PtAgC (No. 164) by r²SCAN -> total magnetic moment per atom 0.0 μ_B/atom
cubic CoO (No. 225) by r²SCAN -> total magnetic moment per atom 0.0 μ_B/atom
Al6NbW2O9 (No. 147), no spin by r²SCAN -> incompressibility 238 GPa
Nb6WBi (No. 200) by r²SCAN -> calculated density 10.67 g cm⁻³, E_coh per atom 6.11 eV/atom, DOS at the Fermi level 0.744 per eV per atom
PtAu2O5 (No. 11) by r2SCAN+rVV10 -> total magnetic moment per atom 0.0 μ_B/atom
Y2Pt2Te5 (No. 12), no spin by r2SCAN+rVV10 -> calculated density 7.53 g cm⁻³, E_coh per atom 4.71 eV/atom, DOS at the Fermi level 0.202 per eV per atom
PaSc3Ir3PtSb3Te (No. 160) by r²SCAN -> average volume per atom 22 Å³/atom
Ag5HgIn2 (No. 38) by r2SCAN+rVV10 -> formation enthalpy 0.0 eV/atom